{"formula": "copper dialuminide", "sg": "I4/mcm, no. 140", "case": "substitutional Cr on the Cu site", "xc": "r²SCAN", "remark": "not checked against measurements; it's magnetic in only some functionals", "ΔEf relative to the most stable Cr site (Cu-rich limit set by E_f = 0 for a native defect) [eV]": 1.00, "ΔEf relative to the most stable Cr site (Al-rich limit set by E_f = 0 for a native defect) [eV]": 0.00, "formation energy relative to the most stable Cr site, at the midpoint of the chemical potential range [eV]": 0.33}
{"formula": "molybdenum disilicide", "sg": "I4/mmm, no. 139", "case": "substitutional Cr on the Mo site", "xc": "r²SCAN", "remark": "not checked against measurements", "ΔEf relative to the most stable Cr site (Mo-rich limit set by E_f = 0 for a native defect) [eV]": 2.23, "ΔEf relative to the most stable Cr site (Si-rich limit set by E_f = 0 for a native defect) [eV]": 0.00, "formation energy relative to the most stable Cr site, at the midpoint of the chemical potential range [eV]": 0.00}